| Formula | Symmetry | Case | Method | Remark | Result |
|---|---|---|---|---|---|
| bixbyite In2O3 | Ia-3 | Pt on In's site, charge +1, on the In site with 6 O at 2.18 Å, atom: In with 6 O at 2.12 to 2.22 Å, 3.8 Å from the defect | r2SCAN | - | ground-state Bader charge of In 1.93 e; Δq_Bader(In) relative to the pristine bulk 0.00 e |
| OH-terminated amorphous InGaZnO4 (6.9 OH nm⁻²) | - | In atom (bonded to 3 C, and to O of the surface) of intact adsorbed InEt3, areal coverage of 0.86 per square nanometer | r2SCAN on r2SCAN+rVV10 geometries | one small patch, and a learned potential made the glass; the surface is metastable, as it has a lower form | ground-state Bader charge of In 1.25 e; final-state Bader charge of In, including the core-hole charge 1.60 e; Bader electron gain ΔN of the adsorbate in response to core ionization (overestimates the transferred charge) 0.12 |